Computed values

MgO (magnesium oxide), Li–N complex (Li_{Mg}–N_{O}), charge +3, spin 1/2, about Cs symmetry, nucleus: Mg with 5 O at 1.95 to 2.14 Å and 1 N at 2.34 Å, 2.34 Å from the atom with the most spin, mean of 2 alike | HSE06 (remark: the isotropic part lacks core polarization) | ²⁵Mg HFC principal component A_ii (smallest in magnitude) 1.40 MHz | magnesium-25 hyperfine interaction along the principal axis of second-strongest coupling 1.65 MHz | principal value of A(²⁵Mg) with the greatest magnitude 2.05 MHz